| crystal | symmetry | method | remark | result | measured |
|---|---|---|---|---|---|
| Mg3Mn2N4 | Pnma | r2SCAN meta-GGA | - | calculated smallest valence-to-conduction band separation at the same k-point 0.94 eV | - |
| monoclinic GaTi₂SiN₅ | C2/c | r2SCAN meta-GGA | - | calculated smallest valence-to-conduction band separation at the same k-point 0.86 eV | - |
| monoclinic Y₆O₈(O₂) | C2/m | r2SCANh | - | calculated smallest valence-to-conduction band separation at the same k-point 5.33 eV; calculated E_gap with SO coupling 5.18 eV; ρ 5.44 g cm⁻³; formation energy ΔE_cp relative to the most competing phases 61 meV/atom | - |
| triclinic Nd₂CuTiO₆ | P-1 | r2SCAN meta-GGA | 4f levels left out | calculated smallest valence-to-conduction band separation at the same k-point 1.17 eV | - |
| monoclinic LaTa₂NbN₆ | C2/m | r2SCAN meta-GGA | - | calculated smallest valence-to-conduction band separation at the same k-point 1.39 eV | - |
| monoclinic BiMg₂Se₃F | P2₁/m | r2SCAN+rVV10 | - | calculated smallest valence-to-conduction band separation at the same k-point 0.88 eV | - |
| β-Mg3As2 | P-3m1 | HSE06 hybrid DFT | - | calculated smallest valence-to-conduction band separation at the same k-point 1.77 eV | Mg3As2 (cubic, Ia-3): band gap = 2.6 eV |
| Ba2Fe3O7 | R3m | HSE06 hybrid DFT | - | calculated smallest valence-to-conduction band separation at the same k-point 4.33 eV | - |
| orthorhombic Gd₂TiO₅ | Pnma | HSE06 hybrid DFT | - | calculated smallest valence-to-conduction band separation at the same k-point 5.25 eV | - |
| Cs3Hg2SnBi | P21/m | HSE06 hybrid DFT | - | calculated smallest valence-to-conduction band separation at the same k-point 0.89 eV; calculated E_gap with SO coupling 0.89 eV | - |
| trigonal Cu₂Co₃O₅ | P3m1 | r2SCAN+U | - | calculated smallest valence-to-conduction band separation at the same k-point 1.62 eV | - |
| TlOsO3 | P-31c | r2SCAN meta-GGA | - | calculated smallest valence-to-conduction band separation at the same k-point 1.15 eV | - |